Simulation summary

the calcium manganese fluoride CaMn2F6 [P42/mnm] was studied in r2SCAN+U, where its net magnetization equals 0.0 μ_B/atom.
Within r2SCAN+U, the silver nickel oxide Ag2NiO2 [R-3m] is found to have a net magnetization of 0.0 μ_B/atom.
Within r²SCAN, the strontium calcium platinum oxide Sr2CaPtO6 [P21/c] is found to have a net magnetization of 0.2 μ_B/atom.
the iron molybdenum sulfide FeMo3S4 [P-1] was studied in r²SCAN, where its net magnetization equals 0.0 μ_B/atom.
the silver manganese fluoride Ag2MnF6 [P-3] was studied in r2SCAN+U, where its net magnetization equals 0.3 μ_B/atom.
Within r2SCAN+U, Ag2MnTeO6 [R3] is found to have a net magnetization of 0.3 μ_B/atom.
AgFe(SO4)2 [C2/m] was studied in r2SCAN+U, where its net magnetization equals 0.0 μ_B/atom.
the barium iron niobium oxide Ba3FeNb2O9 [C2/m] was studied in r2SCAN+U, where its net magnetization equals 0.0 μ_B/atom.